Calculated properties

According to hybrid DFT (HSE06), an intact Ge–Si bond near the interface between SiO2 and Ge(001) (0.2 Å into the amorphous SiO2 from interface 2, at a site bonded to 2 Ge + 1 O + 1 Si) (remark: one site in one model; the defect moves or rebonds away from this site; this method missed its lab check) has a 73Ge isotropic hyperfine interaction at the main spin-bearing atom, charge state +1 of -117.7 MHz.
According to hybrid DFT (HSE06), an O vacancy with 2 H atoms added near the interface between GeO2 and Ge(001) (0.4 Å into the amorphous GeO2 from interface 1) (remark: one site in one model; this method missed its lab check) has a 73Ge isotropic hyperfine interaction at the main spin-bearing atom, charge state +1 of -171.8 MHz.
According to hybrid DFT (HSE06), a Ga dangling bond (backed by two As and one O) with Ge in place of the Ga near the interface of Al2O3 on Ga-terminated GaAs(001) (0.7 Å into the GaAs from interface 1, the upper cation-terminated (001) face of GaAs against Al2O3) (remark: one site in one model; this method missed its lab check) has a 73Ge isotropic hyperfine interaction at the main spin-bearing atom, charge state +1 of -248.2 MHz.
According to hybrid DFT (HSE06), B on Si's site with added H near the interface of SiO2 on Si0.75Ge0.25(001) strained to Si (3.5 Å into the Si0.75Ge0.25 from interface 1) (remark: one site in one model; this method missed its lab check) has a 73Ge isotropic hyperfine interaction at the main spin-bearing atom, charge state -1 of -175.8 MHz.